Computed values

Within HSE06 on r2SCAN geometries, a Zn atom (bonded to 4 O and 1 H; to 4 O without the defect; 2.12 Å from the defect) at interstitial H (charge -1; as H on metal; nearest metals Zn at 1.8 Å, In at 2.0 Å, Zn at 2.1 Å, Ga at 3.1 Å and Ga at 3.4 Å) in amorphous InGaZnO4 (cooled at 3 K/ps) (remark: such values missed their lab check; a learned potential made the glass; usually not the lowest form at this charge; includes a lasting rearrangement of the glass) is found to have a QCC C_Q for Zn-67 of 31.9 MHz.